First-principles data

1. Al$_{4}$Si (#87): PBEsol density of states within about 0.2 eV of the Fermi level 0.396 states/eV per atom